Computed values

At the a dielectric-dependent hybrid with spin–orbit coupling level, the Na₀.₅K₀.₅NbO₃/strontium stannate interface, pseudomorphic on SrSnO₃(001) shows a valence band discontinuity ΔE_v (positive if higher in the first layer) of 0.710 eV, a calculated band gap of the first layer of 2.87 eV and a calculated band gap of the second layer of 4.28 eV.

At the HSE06 with spin–orbit coupling level, In0.625Ga0.375P0.625Sb0.375/Cd0.8125Mg0.1875S on AlAs0.5625Sb0.4375(110) shows a valence band discontinuity ΔE_v (positive if higher in the first layer) of 1.73 eV, a calculated band gap of the first layer of 0.895 eV and a calculated band gap of the second layer of 2.40 eV.

At the HSE06 with spin–orbit coupling level, the Ga₀.₅₆₂₅Al₀.₄₃₇₅As/germanium interface, pseudomorphic on Ge(110) shows a valence band discontinuity ΔE_v (positive if higher in the first layer) of -0.875 eV, a calculated band gap of the first layer of 1.92 eV and a calculated band gap of the second layer of 0.716 eV.

According to HSE06 with spin–orbit coupling, the Zn0.875Cd0.125O/zinc oxide interface, pseudomorphic on Zn0.875Cd0.125O(0001) (remark: this method failed a lab check: barrier for holes) has a valence band discontinuity ΔE_v (positive if higher in the first layer) of 0.0779 eV.

At the a dielectric-dependent hybrid with spin–orbit coupling level, β-Al0.25Ga1.75O3/β-Al1.5In0.5O3 on β-Al0.75Ga1.25O3(001) (remark: this method failed a lab check: barrier for holes) shows a valence band discontinuity ΔE_v (positive if higher in the first layer) of 0.215 eV.

At the HSE06 with spin–orbit coupling level, the aluminum nitride/Ga₀.₈₇₅Al₀.₁₂₅N interface, pseudomorphic on GaN(0001) (remark: this method failed a lab check: barrier for holes) shows a valence band discontinuity ΔE_v (positive if higher in the first layer) of -0.398 eV.

At the a dielectric-dependent hybrid with spin–orbit coupling level, the β-Al₀.₂₅In₀.₅Ga₁.₂₅O₃/β-Al₀.₇₅In₀.₅Ga₀.₇₅O₃ interface, pseudomorphic on β-Al₀.₂₅In₀.₅Ga₁.₂₅O₃(2̄01) (remark: this method failed a lab check: barrier for holes) shows a valence band discontinuity ΔE_v (positive if higher in the first layer) of 0.112 eV.

At the HSE06 with spin–orbit coupling level, Ge0.875Sn0.125/Si0.625Ge0.28125Sn0.09375 on Si0.5Ge0.5(001) shows a valence band discontinuity ΔE_v (positive if higher in the first layer) of 0.699 eV.

According to a dielectric-dependent hybrid with spin–orbit coupling, SrHf0.75Ti0.25O3/Ba0.5Sr0.5ZrO3 on SrHf0.75Ti0.25O3(001) has a valence band discontinuity ΔE_v (positive if higher in the first layer) of 0.149 eV, a calculated band gap of the first layer of 4.86 eV and a calculated band gap of the second layer of 5.59 eV.

According to a dielectric-dependent hybrid with spin–orbit coupling, β-Al1.5In0.25Ga0.25O3/β-Al0.5Ga1.5O3 on β-Al0.5Ga1.5O3(001) (remark: this method failed a lab check: barrier for holes) has a valence band discontinuity ΔE_v (positive if higher in the first layer) of -0.289 eV.

At the HSE06 with spin–orbit coupling level, the gallium nitride/In₀.₃₁₂₅Al₀.₂₅Ga₀.₄₃₇₅N interface, pseudomorphic on GaN(101̄0) (remark: this method failed a lab check: barrier for holes) shows a valence band discontinuity ΔE_v (positive if higher in the first layer) of -0.0536 eV.

At the HSE06 with spin–orbit coupling level, the Ga0.8125Al0.1875N/In0.25Al0.6875Ga0.0625N interface, pseudomorphic on Ga0.8125Al0.1875N(101̄0) (remark: this method failed a lab check: barrier for holes) shows a valence band discontinuity ΔE_v (positive if higher in the first layer) of 0.198 eV.

At the HSE06 with spin–orbit coupling level, the Ga₀.₈₇₅Al₀.₁₂₅N/aluminum nitride interface, pseudomorphic on AlN(0001) (remark: this method failed a lab check: barrier for holes) shows a valence band discontinuity ΔE_v (positive if higher in the first layer) of 0.778 eV.

According to a dielectric-dependent hybrid with spin–orbit coupling, BaZrO3/BiYO3 on LaInO3(001) has a valence band discontinuity ΔE_v (positive if higher in the first layer) of -1.40 eV, a calculated band gap of the first layer of 5.27 eV and a calculated band gap of the second layer of 3.60 eV.

At the HSE06 with spin–orbit coupling level, the aluminum arsenide/Zn₀.₆₈₇₅Cd₀.₁₈₇₅Mg₀.₁₂₅S₀.₇₅Te₀.₂₅ interface, pseudomorphic on GaAs(110) shows a valence band discontinuity ΔE_v (positive if higher in the first layer) of 0.410 eV, a calculated band gap of the first layer of 1.97 eV and a calculated band gap of the second layer of 2.09 eV.

At the HSE06 with spin–orbit coupling level, the zinc oxide/Mg₀.₁₂₅Cd₀.₀₆₂₅Zn₀.₈₁₂₅O interface, pseudomorphic on ZnO(101̄0) (remark: this method failed a lab check: barrier for holes) shows a valence band discontinuity ΔE_v (positive if higher in the first layer) of 0.0673 eV.

According to HSE06 with spin–orbit coupling, the zinc oxide/Mg₀.₃₁₂₅Cd₀.₁₈₇₅Zn₀.₅O interface, pseudomorphic on In₀.₃₁₂₅Ga₀.₆₈₇₅N(101̄0) (remark: this method failed a lab check: barrier for holes) has a valence band discontinuity ΔE_v (positive if higher in the first layer) of 0.232 eV.

At the HSE06 with spin–orbit coupling level, the Al₀.₈₇₅In₀.₁₂₅N/gallium nitride interface, pseudomorphic on AlN(0001) (remark: this method failed a lab check: barrier for holes) shows a valence band discontinuity ΔE_v (positive if higher in the first layer) of -0.557 eV.

At the a dielectric-dependent hybrid with spin–orbit coupling level, β-Al0.25In0.5Ga1.25O3/β-In0.25Ga1.75O3 on β-Al0.25In0.5Ga1.25O3(001) (remark: this method failed a lab check: barrier for holes) shows a valence band discontinuity ΔE_v (positive if higher in the first layer) of 0.115 eV.

According to a dielectric-dependent hybrid with spin–orbit coupling, the barium zirconate/SrGe₀.₂₅Zr₀.₇₅O₃ interface, pseudomorphic on LaInO₃(001) has a valence band discontinuity ΔE_v (positive if higher in the first layer) of -0.133 eV, a calculated band gap of the first layer of 5.27 eV and a calculated band gap of the second layer of 5.91 eV.

According to a dielectric-dependent hybrid with spin–orbit coupling, the Bi₀.₅Y₀.₅ScO₃/lead metastannate interface, pseudomorphic on PbSnO₃(001) has a valence band discontinuity ΔE_v (positive if higher in the first layer) of 0.0616 eV, a calculated band gap of the first layer of 4.11 eV and a calculated band gap of the second layer of 3.00 eV.

At the a dielectric-dependent hybrid with spin–orbit coupling level, the β-Ga₁.₇₅In₀.₂₅O₃/β-Al₁.₂₅In₀.₅Ga₀.₂₅O₃ interface, pseudomorphic on β-Ga₂O₃(010) (remark: this method failed a lab check: barrier for holes) shows a valence band discontinuity ΔE_v (positive if higher in the first layer) of 0.114 eV.

At the HSE06 with spin–orbit coupling level, the germanium/GaAs₀.₁₈₇₅P₀.₄₃₇₅Sb₀.₃₇₅ interface, pseudomorphic on Ge(110) shows a valence band discontinuity ΔE_v (positive if higher in the first layer) of 0.231 eV, a calculated band gap of the first layer of 0.716 eV and a calculated band gap of the second layer of 1.21 eV.

According to a dielectric-dependent hybrid with spin–orbit coupling, the lead metastannate/lanthanum lutetium oxide interface, pseudomorphic on SrZr₀.₂₅Sn₀.₇₅O₃(001) has a valence band discontinuity ΔE_v (positive if higher in the first layer) of 0.174 eV, a calculated band gap of the first layer of 3.00 eV and a calculated band gap of the second layer of 6.57 eV.